Computed values

compound & symmetry & case & theory & remark & result \\
\hline
C & Fd-3m & vacancy of C next to interstitial H, charge 0, spin 3/2, about C3v symmetry, nucleus: C with 4 C at 1.53 to 1.55 Å, 2.39 Å from the atom with the most spin, mean of 9 alike & PBEsol on HSE06 geometries & a state with opposed spins is lower; not HSE06's ground state & isotropic ¹³C hyperfine coupling a 10.8 MHz; axial ¹³C hyperfine coupling b (A∥ = a + 2b) 1.89 MHz; net spin on the atom (in its Voronoi cell) 0.043 electrons \\
zinc-blende SiC & - & Si vacancy (V_Si), 3C polytype, charge +1, spin 1/2, about C2v symmetry, nucleus: C with 3 Si at 1.84 to 1.85 Å, with the most spin, mean of 2 alike & r²SCAN on HSE06 geometries & a lower, rearranged state exists; the state is in doubt; may be spin-contaminated; in a test radical the isotropic part was over 25% off the all-electron value & isotropic ¹³C hyperfine coupling a 149 MHz; axial ¹³C hyperfine coupling b (A∥ = a + 2b) 57.8 MHz \\